DFT results

Within DFT-PBEsol, the V(O)[0] defect in Ba2Fe2OS2F2 (I4/mmm) (36-atom cell) is found to have a near-Fermi-level density of states (DOS, window half-width ≈ 0.4 eV) of 0.417 states/eV per atom, a spin polarization around the Fermi energy of -39.70 %, a cell spin magnetic moment of 29.61 Bohr magnetons and a maximum local spin moment of 3.217 Bohr magnetons.